| Crystal | Space group | Case | Theory | Proportion of conductance from surface states in the ballistic limit (weight within 5 Å of the surface exceeding 75%) [%] |
|---|---|---|---|---|
| TiAl | P4/mmm | freestanding (001) thin film (t = 3.05 nm), 4-atom-cell indexing, 15 atomic planes, Al on both surfaces, at 300 K, current ∥ [11̄0], decomposed by projection on atomic spheres | r2SCAN | 4 |